With PBEsol+D3(BJ), we obtain for CsSrBi [P4/nmm, no. 129] (at 3 GPa) an electron band mass of 0.17 mₑ.
With SCAN0, we obtain for LiAg2TaSe4 [I-4, no. 82] (-3% uniaxial strain along [100]) a theoretical band gap of 2.86 eV.
Calculations on Zr2MnCd [P4/mmm] (at 7.5 GPa) with DFT-PBEsol yield an a of 4.546 Å, a lattice parameter c of 3.346 Å, a ρ_calc of 8.398 g cm⁻³, a nearest-neighbor distance averaged over all atoms of 2.823 Å and a mean distance between the cadmium site and the 8 closest atoms of 2.823 Å.
Calculations on W2RuNi [P4/mmm, no. 123] with PET-OMat-S (machine-learned potential) yield a lowest zone-center optical phonon frequency (negative if imaginary) of 101.7 cm^-1.
When MnGeN2 (Pna21) is measured, the ordered moment is 3.5 μB (for Mn, 298 K). With DFT-HSE06, we obtain for MnGeN2 [P63/mmc, no. 194] a C13 of 101.5 GPa, a C33 of 684.6 GPa, a C44 of 136.3 GPa, a maximum site-projected spin moment of 2.890 μ_B, a ν_H of 0.212 and a polycrystalline longitudinal elastic wave velocity v_l of 7.998 km/s.
Calculations on Hf4Mn2Fe3Co3 [R-3m, no. 166] with DFT-PBEsol yield a cell volume per atom of 13.4 Å³ per atom.
With DFT-r2SCAN, we obtain for Nb4Al2BC [P312] (on the lattice of Nb4Ga2BC) a density of states N(E) averaged over approximately E_F ± 0.4 eV of 0.354 states/eV per atom.
With PBEsol+D3, we obtain for Ga3NAs2 [I-4m2, no. 119] a lowest zone-center optical phonon frequency (negative if imaginary) of 59.49 cm^-1.